Computed values

[r2SCAN] (001) Mn3Co4Ge6 surface [Cmm2]: surface energy σ = 1.27 J/m²
[r2SCAN] HfTi2 [P6/mmm]: cell volume per atom = 19.1 Å^3/atom
[r2SCAN] Ag2AlO(BO3) [P-3]: E_f = -1.86 eV per atom
[r2SCAN] AgAlI4 [I-4], (112) surface: surface energy σ = 0.09 J/m²